Crystal	Space group	Case	Method	Remark	Result
one Cs atom on free-standing graphene with a six-atom hole (one ring) whose 6 rim atoms are replaced by N	-	-	r2SCAN+rVV10	this method missed its lab check	E_sheet + E_free atom − E_sheet+atom at the most stable site 4.52 eV; energy of the transition state for crossing the sheet, with the free atom as zero -3.95 eV; adsorption energy at the most stable site relative to bulk Cs, negative if more stable than the bulk -3.74 eV; transition-state energy of through-layer migration, bulk cesium as reference -3.17 eV; relative energy of the deepest site (zero: adatom on pristine sheet) -2.77 eV; E_TS for penetration vs. adatom on the pristine sheet -2.20 eV
one Mo atom on free-standing monolayer 1T-PtSe2 with one Pt vacancy	-	-	r2SCAN+rVV10	this method missed its lab check; a much deeper state that heals the lattice may be missing; a lower state that displaces an atom of the sheet isn't counted	E_sheet + E_free atom − E_sheet+atom at the most stable site 6.05 eV; adsorption energy at the most stable site relative to bulk Mo, negative if more stable than the bulk -0.06 eV; relative energy of the deepest site (zero: adatom on pristine sheet) -4.44 eV
Nb adatom on a free-standing 1H-TaS2 monolayer containing a single top-layer S vacancy	-	-	RPBE on rev-vdW-DF2 geometries	the same calculation in r2SCAN+rVV10 missed its lab check	E_sheet + E_free atom − E_sheet+atom at the most stable site 5.40 eV; energy of the transition state for crossing the sheet, with the free atom as zero -3.20 eV; relative energy of the deepest site (zero: adatom on pristine sheet) 0.41 eV; E_TS for penetration vs. adatom on the pristine sheet 2.61 eV
Cu	Fm-3m	Mo-P pair (Mo on Cu's site and P on Cu's site), 108-site supercell	RPBE on rescaled r2SCAN geometries	the same calculation in r2SCAN missed its lab check on indium's pairs in Cu and Ag	binding energy E_b in the most energetically favorable arrangement identified (positive values indicate attraction) 0.466 eV
one B atom on free-standing pristine hexagonal bilayer SiO2	-	-	HSE06-D3(BJ) on r2SCAN+rVV10 geometries	barely checked against measurements	BE at the most stable site (vs. gas-phase atom, positive if bound) 0.37 eV
one Al atom on free-standing pristine graphene, at 4% biaxial tension	-	-	HSE06+rVV10 on r2SCAN+rVV10 geometries	the same calculation in r2SCAN+rVV10 missed its lab check	E_sheet + E_free atom − E_sheet+atom at the most stable site 1.46 eV; energy of the transition state for crossing the sheet, with the free atom as zero 6.02 eV
Pt adatom on freestanding h-BN monolayer with one B vacancy and 3 O substituents on its rim	-	-	r2SCAN+rVV10	this method missed its lab check	E_sheet + E_free atom − E_sheet+atom at the most stable site 1.77 eV; energy of the transition state for crossing the sheet, with the free atom as zero 0.28 eV; adsorption energy at the most stable site relative to bulk Pt, negative if more stable than the bulk 4.34 eV; transition-state energy of through-layer migration, bulk platinum as reference 6.39 eV; relative energy of the deepest site (zero: adatom on pristine sheet) -0.06 eV; E_TS for penetration vs. adatom on the pristine sheet 1.99 eV
single Ir atom on freestanding monolayer 1H-MoS2 with one Mo and three adjacent S atoms removed from the upper face	-	-	r2SCAN+rVV10	this method missed its lab check	E_sheet + E_free atom − E_sheet+atom at the most stable site 8.09 eV; adsorption energy at the most stable site relative to bulk Ir, negative if more stable than the bulk -0.51 eV; relative energy of the deepest site (zero: adatom on pristine sheet) -4.89 eV
lone Ru atom on a substrate-free h-BN monolayer with a four-atom hole left by taking out one N and its three nearest neighbours	-	-	rev-vdW-DF2 on r2SCAN+rVV10 geometries	the same calculation in r2SCAN+rVV10 missed its lab check	E_sheet + E_free atom − E_sheet+atom at the most stable site 7.83 eV; relative energy of the deepest site (zero: adatom on pristine sheet) -6.68 eV
one W atom on free-standing graphene with a single C vacancy	-	-	rev-vdW-DF2 on r2SCAN+rVV10 geometries	the same calculation in r2SCAN+rVV10 missed its lab check	E_sheet + E_free atom − E_sheet+atom at the most stable site 8.82 eV; energy of the transition state for crossing the sheet, with the free atom as zero -4.67 eV; relative energy of the deepest site (zero: adatom on pristine sheet) -8.14 eV; E_TS for penetration vs. adatom on the pristine sheet -4.00 eV
one Ga atom on a free-standing pristine HfS2 monolayer with the octahedral 1T structure	-	-	RPBE on r2SCAN+rVV10 geometries	the same calculation in r2SCAN+rVV10 missed its lab check	E_sheet + E_free atom − E_sheet+atom at the most stable site 1.83 eV
single K atom on free-standing monolayer 1H-WS2 with one S of the top layer substituted by O	-	-	RPBE on r2SCAN+rVV10 geometries	the same calculation in r2SCAN+rVV10 missed its lab check	E_sheet + E_free atom − E_sheet+atom at the most stable site 1.11 eV; energy of the transition state for crossing the sheet, with the free atom as zero 10.26 eV; relative energy of the deepest site (zero: adatom on pristine sheet) -0.36 eV; E_TS for penetration vs. adatom on the pristine sheet 11.01 eV